DFT (r2SCAN) predicts that the (102) surface of Co6Ge2Si (space group Amm2) has a surface energy σ of 1.55 J/m².
DFT (r2SCAN) gives MnIr4 (space group I4/m) a formation energy from the elements of -0.19 eV/atom.
r2SCAN+rVV10 gives tetragonal Ca$_2$Cu$_6$P$_5$ (space group I4/mmm) a magnetic moment per atom of 0.00 μB per atom.
DFT (r2SCAN) predicts that the CsCl-type RhGa (100) surface has a surface energy σ of 1.52 J/m².